DFT results

Calculations on Tl$_{4}$CdSb$_{4}$S [R3m, #160] with PET-MAD-S 1.6 (machine-learned potential) (remark: without LO-TO splitting) yield a highest Γ-point phonon frequency of 242 1/cm.
With PET-MAD-S 1.6 (machine-learned potential), we obtain for Nb6IrSn [Pm-3] (remark: without LO-TO splitting) a highest Γ-point phonon frequency of 242 1/cm.